Simulation summary

HSE06 predicts that the zirconium–yttrium complex (Zr_Hf–Y_Hf) in baddeleyite-type hafnia (charge +1, spin 1, about C1 symmetry, nucleus: Hf with 7 O at 2.06 to 2.18 Å, 2.17 Å from the atom with the most spin) (remark: the isotropic part lacks core polarization) has a hafnium-177 hyperfine interaction tensor eigenvalue closest to zero of -8.16 MHz, a ¹⁷⁷Hf principal hyperfine coupling constant (middle by magnitude) of -8.80 MHz and a hafnium-177 hyperfine interaction tensor eigenvalue farthest from zero of -9.49 MHz.